When interstitial Fe in zinc-blende SiGe [F-43m] (an ordered alloy, net spin 3 μB at charge +1 and 2 μB at charge 0) is calculated with HISS + one-dimensional multiphonon theory with HSE06 coupling (remark: other routes probably dominate; such values missed their lab check badly, and real capture can be far faster), the direct multiphonon capture cross-section at 300 K (electron capture at charge +1) is 1.1e-14 cm².
We ran LAK on r2SCAN geometries on an O atom (neighbours Ga at 1.79 Å (which has 4 O), Zn at 2.08 Å (4 O), In at 2.21 Å (6 O), In at 2.28 Å (5 O); 2.61 Å from the defect) at interstitial H (charge -1; as H on metal; nearest metals In at 1.8 Å, Zn at 2.0 Å, Zn at 2.4 Å, Zn at 2.5 Å and In at 3.2 Å) in underdense amorphous InGaZnO4 of density 5.24 g/cm³ (remark: such values missed their lab check; a learned potential made the glass; usually not the lowest form at this charge) and found that its quadrupole coupling C_Q of ¹⁷O is -3.73 MHz and its field-gradient asymmetry η is 0.30.
When the etch step (*Ge)2(*GeCl)SiCl + HCl(g) → (*Ge)2SiCl2 + *GeHCl (HCl breaking the Si-Ge dimer bond; Ge in place of three of the site's Si neighbours) on Si(100) 2×1 with both atoms of every dimer bearing one Cl (1.18 nm² surface cell) is calculated with transition-state theory on RPBE//r2SCAN+rVV10 (remark: r2SCAN+rVV10 missed its lab check on barriers), the log10 of the rate of crossing the barrier in s⁻¹ (from the gas at 1 Torr, per free site, 25 °C) is -36.3, the log10 of the rate of crossing the barrier in s⁻¹ (from the gas at 1 Torr, per free site, 250 °C) is -19.6 and the log10 of the rate of crossing the barrier in s⁻¹ (from the gas at 1 Torr, per free site, 600 °C) is -10.6.
When the gas-phase reaction CoCp(CO)2 + H2O → Co(OH)(CO)2 + CpH is calculated with PBE0-D3(BJ), the magnitude of the transition state's imaginary frequency is 804 cm-1, the O-H distance in the transition state (breaking bond) is 1.369 Å, the Co-C distance in the transition state (breaking bond) is 3.149 Å, the C-H distance in the transition state (forming bond) is 1.258 Å and the Co-O distance in the transition state (forming bond) is 1.857 Å.
We ran detailed balance with unit sticking on optB88-vdW//rev-vdW-DF2 on MoF5 adsorbed on Mo(110) (remark: the same calculation in rev-vdW-DF2 missed its lab check on binding energies; some starts fell apart, so it may be short-lived) and found that its log10 of the desorption rate constant in s⁻¹ (200 °C) is -24.1, its log10 of the desorption rate constant in s⁻¹ (300 °C) is -16.7 and its log10 of the desorption rate constant in s⁻¹ (400 °C) is -11.6.
We ran HSE06 on r2SCAN geometries on an O atom (of a hydroxyl; neighbours Zn at 2.13 Å (which has 5 O), In at 2.20 Å (6 O), In at 2.28 Å (5 O); H at 1.003 Å; 1.0 Å from the defect) at interstitial H (charge +1; as a hydroxyl; nearest metals Zn at 2.4 Å, In at 2.6 Å, Ga at 2.6 Å, In at 2.7 Å and In at 2.8 Å) in amorphous In-Ga-Zn-O (In:Ga:Zn = 10:1:1) (remark: such values missed their lab check; a learned potential made the glass) and found that its quadrupole coupling C_Q of ¹⁷O is -3.73 MHz and its field-gradient asymmetry η is 0.69.
We ran rev-vdW-DF2//r2SCAN+rVV10 on AlMe3 adsorbed on bare β-Si3N4(0001) (undissociated, 0.67 molecules/nm²) (remark: not checked against measurements; counts from the monomer, though the vapour can be largely dimers; the surface is metastable, as it has a lower form; at best metastable, as a reacted form is lower in r2SCAN+rVV10) and found that its adsorption energy (negative if bound) is -2.61 eV.
We ran r2SCAN-D4/SMD//B3LYP-D4 with no outer waters on the aqueous conversion of [Bi(NH3)4(H2O)4]³⁺ (distorted dodecahedral, singlet) to [Bi(NH3)4(H2O)]³⁺ (square pyramidal, singlet) (liquid water as the balancing species) (remark: not checked against measurements) and found that its standard Gibbs energy change at 25 °C is 0.9 kJ/mol.
When copper substituted for tungsten at the (114)[1-10] symmetrical tilt grain boundary in C11b-structured WSi2 (substitutional at a W site 1.1 Å from the GB plane, one solute per 0.82 nm²) is calculated with DFT (r2SCAN) (remark: not checked against measurements), the segregation energy from a substitutional site in bulk WSi2 (negative if bound) is -1.78 eV.
When the reaction HfCp(NMe2)3 → Hf(C5H5)(NMe2)2* + NMe2* (HfCp(NMe2)3 = (cyclopentadienyl)tris(dimethylamido)hafnium) on amorphous WO3 with 4.1 OH per nm² (a model of tungsten's native oxide) (1.46 nm² cell, gas at 10 Pa) is calculated with transition-state theory on r2SCAN+rVV10 (remark: this method missed its lab check on sticking probabilities; one patch of a glass that a learned potential made; the product can fall back, so it assumes a further step that takes 1 s; with estimated vibrations), the log10 of the net rate per site in s⁻¹, ignoring competing reactions (150 °C) is -0.1, the log10 of the net rate per site in s⁻¹, ignoring competing reactions (250 °C) is -1.9, the log10 of the net rate per site in s⁻¹, ignoring competing reactions (350 °C) is -4.4 and the log10 of the net rate per site in s⁻¹, ignoring competing reactions (450 °C) is -6.2.
When 4H-SiC (P63mc) with Ge on 1.56% of the C sites (7.6×10²⁰ cm⁻³) (periodic array of neutral dopants, site beside 4 Si (quasi-cubic), at the undoped r2SCAN lattice, site symmetry 3m, no spin-orbit coupling) is calculated with HSE06 on r2SCAN geometries (remark: not checked against measurements; another form is close in energy, and other methods may prefer it), the shift of the conduction band edge on doping (aligned at the host's cores) is -0.024 eV, the spectral weight kept by the conduction band edge is 79 % and the share of the conduction band edge on Ge is 1.1 %.
When an isolated W adatom at the B-type step (triangular microfacet) on Rh(111) is calculated with transition-state theory on r2SCAN+rVV10 with PBEsol's prefactor (remark: this method missed its lab check on barriers; the adatom is metastable, as it's lower once it enters or rearranges the surface; the slab's magnetism may be an artefact), the rate per path of descending the step by a hop (25 °C) is 0.00081 s⁻¹, the rate per path of descending the step by a hop (100 °C) is 1.1 s⁻¹, the rate per path of descending the step by a hop (250 °C) is 4000 s⁻¹ and the rate per path of descending the step by a hop (400 °C) is 380000 s⁻¹.